First-principles data

Q: What does r2SCAN on HSE06 geometries give for a carbon substitutional on oxygen complexed with a nitrogen substitutional on oxygen in m-HfO2 (charge +2, spin 1/2, on the O site with 3 Hf at a mean 2.08 Å and the O site with 3 Hf at a mean 2.08 Å, about C1 symmetry, nucleus: Hf with 5 O at 2.05 to 2.15 Å, 1 N at 2.25 Å and 1 C at 2.27 Å, 2.27 Å from the atom with the most spin) (remark: hardly checked against measurements for such a metal; the orbital term is left out, and may be large; the isotropic part lacks core polarization)?
A: The Hf-177 isotropic HFCC is -14.5 MHz and the axial part (A∥ − A_iso)/2 of the ¹⁷⁷Hf hyperfine tensor is 14.6 MHz.